{"compound": "BiTlCs₂Cl₆", "space_group": "P2₁/c, #14", "method": "r²SCAN+rVV10", "atomic volume [Å³/atom]": 33.4}
{"compound": "PtIrCeB", "space_group": "P3₂12, #153", "method": "DFT (PBE)", "heat of formation [eV/atom]": -0.77}
{"compound": "NiTeSe", "space_group": "C2/m", "method": "r2SCAN meta-GGA", "magnetization M [μB per atom]": 0.00}
{"compound": "ordered Sn₀.₅Ge₀.₅S", "space_group": "R3m, #160", "method": "optB86b-vdW", "atomic volume [Å³/atom]": 22.3}